Computed values

1. Si(100)-(2×1), with one H on each dimer atom, band of the skeletal bend at CH bonded to two C and Hf (mixed with the skeletal bend at Hf bonded to five C, two N and Si; bend of CH bonded to two C and Hf; 2 modes per cell) at the reacting site after the step Si-H* + HfCp(NMe2)3 → Si-Hf(C5H5)(NMe2)2* + HNMe2, 1.2 nm² cell: PBEsol (remark: the product may have lower forms) harmonic vibrational frequency (intensity-weighted average) 827 cm-1